First-principles data

| Formula | Space group | Functional | Remark | Highest zone-center phonon frequency [cm⁻¹] |
|---|---|---|---|---|
| RbCaCl3 | Pm-3m | DFT-HSE06 | without LO-TO splitting | 265 |
| Mg$_3$Cd$_2$Se$_5$ | I$\bar{4}$m2 | DFT-PBEsol | without LO-TO splitting | 315 |